Simulation summary

a free-standing (100) film of 6 cation layers cut from polar orthorhombic (Pca21) HfO2, polar axis c, at +1.5% biaxial strain, bare by r2SCAN+rVV10 (remark: not checked against measurements; it may have no barrier to the lower form; only metastable) → mean cation Bader charge in cation layer 1 (counted from the surface, mean of both faces) 2.59 e, mean cation Bader charge in cation layer 2 (counted from the surface, mean of both faces) 2.66 e, mean cation Bader charge in cation layer 3 (counted from the surface, mean of both faces) 2.67 e